DFT results

formula; functional; shortest interatomic distance to S at the top of the lowest hopping barrier [Å]; Δz from the clean surface's topmost atom, at the saddle point of the hop with the lowest activation energy [Å]; q_Bader at the saddle point of the easiest hop [e]; magnitude of the adatom's Hirshfeld spin moment at the transition state of the lowest-barrier hop [μB]
one sulfur atom adsorbed on a 1T-phase SnS₂ monolayer; r2SCAN+rVV10; 1.96; 1.67; -0.17; 0.00